First-principles data

Formula & Space group & Theory & Average interband contribution to Im(ε) in the 800–2500 nm range \\
\hline
orthorhombic ZrSn2 intermetallic & Fddd, No. 70 & r2SCAN & 30 \\
LaCo2Al9 & P6/mmm & r2SCAN & 34 \\
tetragonal hafnium platinum silicide (HfPt7Si2) & I4/mmm, No. 139 & r2SCAN & 23 \\
monoclinic barium gallium germanide (Ba3Ga4Ge2) & C2/m, No. 12 & r2SCAN & 13 \\
tetragonal copper ruthenium oxide (CuRuO4) & I41/a, No. 88 & r2SCAN+U+rVV10 & 7.3 \\
orthorhombic uranium iron germanide (U3Fe2Ge7) & Cmmm, No. 65 & r2SCAN & 34 \\
monoclinic Ca3Al2Sn4 intermetallic & C2/m, No. 12 & r2SCAN & 19 \\
tetragonal strontium nickel niobium oxide (Sr2NiNbO6) & I4/m, No. 87 & r2SCAN+U & 4.0 \\
tetragonal strontium ruthenium rhodium germanide (Sr2RuRhGe2) & P-4m2, No. 115 & r2SCAN & 17 \\
β-MoB2 & - & r2SCAN & 27 \\
orthorhombic Mg3Zr2Ga3 intermetallic & Pmmm, No. 47 & r2SCAN & 21 \\
monoclinic potassium osmium phosphide (K3Os2P3) & P21/m, No. 11 & r2SCAN & 8.6 \\
tetragonal Fe3Pd4Cu intermetallic & I4/mmm, No. 139 & r2SCAN & 29 \\
orthorhombic W2PdPt3 intermetallic & Pmm2, No. 25 & r2SCAN & 30 \\
rhombohedral molybdenum selenide (Mo3Se4) & R-3, No. 148 & r2SCAN & 11 \\
hexagonal Y3IrCu2Al3 intermetallic & P-62m, No. 189 & r2SCAN & 32 \\
tetragonal strontium gold zinc germanide (Sr2AuZn3Ge4) & P-4m2, No. 115 & r2SCAN & 31 \\
tetragonal PdZnIn intermetallic & I4/mmm, No. 139 & r2SCAN & 28 \\
Y3Pd12Sb & P4/mmm & r2SCAN & 27 \\
monoclinic scandium nickel gallium germanide (Sc4Ni2GaGe4) & C2/m, No. 12 & r2SCAN & 29 \\
RhPdGe2 & P21/m & r2SCAN & 22 \\
orthorhombic La2NiIrZn4 intermetallic & Amm2, No. 38 & r2SCAN & 32 \\
monoclinic Ti2Pd4Pt intermetallic & C2/m, No. 12 & r2SCAN & 35 \\
Hf4SnTe5 & C2/m & r2SCAN+rVV10 & 12 \\